First-principles data

Q: What does GGA-PBEsol give for hexagonal HfZr in P-6m2, #187?
A: The lowest optical phonon at the zone centre (negative if imaginary) is 79.98 cm⁻¹.

Task: estimate the rev-vdW-DF2 result for hexagonal YPo in P6_3/mmc, #194.
Answer: bulk modulus 55 GPa

Task: estimate the HSE result for monoclinic PbTi3O7 in P2_1/m, #11 (+1.5% uniaxial strain parallel to [010]).
Answer: computed smallest direct gap 3.640 eV

Task: estimate the GGA-PBEsol result for rhombohedral Cd4Hg3S6Se in R3m, #160.
Answer: volume 25.6 Å³ per atom